{"compound": "As1 B5 Ni12", "space_group": "No. 71", "method": "DFT-r2SCAN", "imaginary dielectric function ε2 (interband only) at 0.5 eV": 112, "imaginary dielectric function ε2 (interband only) at 0.75 eV": 75, "imaginary dielectric function ε2 (interband only) at 1 eV": 45, "imaginary dielectric function ε2 (interband only) at 1.25 eV": 31, "imaginary dielectric function ε2 (interband only) at 1.5 eV": 25, "imaginary dielectric function ε2 (interband only) at 2 eV": 19}
{"compound": "Co1 Ru3", "space_group": "No. 187", "method": "DFT-r2SCAN", "elastic constant C11 [GPa]": 533, "elastic constant C12 [GPa]": 186, "elastic constant C13 [GPa]": 160, "elastic constant C33 [GPa]": 539, "elastic constant C44 [GPa]": 137}